## cubic K3ScF6
HSE06 results
heat of formation: -3.42 eV/atom

## Mn4FeRu3Ni4Ga4 in P-43m, #215, uniaxial [111] strain of +1.5%, laterally clamped
r2SCAN results
average nearest-neighbour interatomic distance: 2.514 Å
shortest center-to-vertex distance in the Ni coordination polyhedron: 2.515 Å
maximum first-shell bond length around nickel: 2.939 Å

## Hf2Ge in I4/mcm, +1% uniaxial strain along [001]
PBEsol results
strain energy: 1.357 meV/atom
uniaxial tensile stress (negative in compression): 2.329 GPa

## UBi2O6 in P-3m1, #164, biaxial ε_∥ = +0.5%, (0001) plane
DSH results
calculated energy gap: 3.33 eV